Simulation summary

CdZn3S2Se2 in R3m, +1.2% biaxial strain in the (11-20) plane | r2SCAN meta-GGA | unit-cell parameter a: 4.014 Å | c: 39.76 Å | density ρ: 4.816 g/cm³ | mean NN distance: 2.407 Å | shortest bond length from S to its first coordination sphere: 2.340 Å | first-shell S bond distance (max.): 2.517 Å
ScGaO3 in R32, on the lattice of InGaO3 | HSEsol | calculated band gap: 5.07 eV
SiSn in #225 | DFT-LDA (remark: doubtful: it includes the strain energy of another functional's geometry) | structural energy difference relative to the R-3m form: 56.19 meV/atom
Zr<sub>8</sub>C<sub>3</sub>N<sub>5</sub> in #12, C2/m-ordered, unlike-pair fraction 54% | PET-OMat-S (machine-learned potential) | Voigt–Reuss–Hill shear modulus: 149.3 GPa | Hill Young's modulus E<sub>H</sub>: 368.6 GPa | total-energy difference E − E(ordered Cm): -7.221 meV/atom
rock-salt tin monophosphide, uniaxial strain ∥ [001]: -1.5% | MACE-MPA-0 (machine-learned potential) | minimum optical phonon frequency ω<sub>min</sub> at the Γ point (imaginary modes negative): 108.3 1/cm
MgZnSSe in P3m1 | DFT (PBEsol) | density ρ: 3.708 g/cm³ | mean NN distance: 2.409 Å | unit-cell parameter a: 3.984 Å | c: 13.08 Å | mean bond length between the Mg site and its 4 nearest neighbours: 2.481 Å
IrCuGe2 in Pnnm | RPBE | volume: 16.6 Å^3/atom
shcherbinaite (vanadium pentoxide) | r2SCAN+D3(BJ)-ATM | B<sub>0</sub>: 76 GPa [experiment: bulk modulus = 50 GPa]